First-principles data

[DFT (LDA)] ordered Ge₀.₅Si₀.₅O₂ (110) [No. 109], slab thickness = 8.6 Å: electron affinity = 5.89 eV
[DFT (LDA)] cotunnite-type CaH2 [Pnma], (010) surface, 3.5 Å film: electron affinity = 2.36 eV
[DFT-PBE] ordered Ge₀.₂₅Si₀.₇₅ (112̄0) [No. 156], slab thickness 7.7 Å, H-passivated: electron affinity = 3.09 eV
[DFT-PBE] ordered Mg₀.₅Cd₀.₅S (112̄0) [No. 156], slab thickness = 10.2 Å: electron affinity = 3.92 eV
[DFT-PBEsol] c-boron nitride (110), slab thickness = 6.4 Å: electron affinity = 4.44 eV [expt.: BN (cubic, F-43m): electron affinity -0.3 eV]
[PBE+D3(BJ)] ordered In₀.₅Ga₀.₅S₀.₅Se₀.₅ [No. 160], 2D sheet, 2-layer slab (remark: doubtful): electron affinity = 4.04 eV
[SCAN] anatase-type zirconium(IV) oxide (001), slab thickness = 5.3 Å: electron affinity = 2.04 eV [expt.: ZrO2 (phase not stated): electron affinity 2.4 eV]
[PW91] Ga3As2Sb [Imm2], (010) surface, 18.5 Å film: electron affinity = 4.09 eV
[r²SCAN+rVV10] CdGeI4 [Pm], sheet, 3 layers: electron affinity = 3.87 eV
[DFT (r2SCAN)] 2H-SiC [P63mc], (10-10) surface, 16.1 Å film, hydrogen-capped: electron affinity = 2.20 eV
[DFT-PBE] trigonal lithium metaniobate (112̄0), slab thickness = 10.3 Å: electron affinity = 3.75 eV [expt.: LiNbO3 (R3c): electron affinity 1.5 eV]
[DFT-PBEsol] InGaAlAs₃ (112̄0) [No. 156], slab thickness = 6.2 Å: electron affinity = 4.85 eV
[DFT (r2SCAN)] KYS₂ (112̄0) [No. 166], slab thickness = 6.1 Å: electron affinity = 2.27 eV
[DFT (r2SCAN)] ordered Sn₀.₅Ge₀.₅ (001) [No. 51], slab thickness 12.5 Å, H-passivated: electron affinity = 4.68 eV
[hybrid DFT (HSE06)] In₂GaSb₃ (010) [No. 44], slab thickness = 13.5 Å: electron affinity = 3.88 eV
[DFT (r2SCAN)] PtS₂ (platinum disulphide) [No. 164], 2D sheet, 2-layer slab: electron affinity = 4.81 eV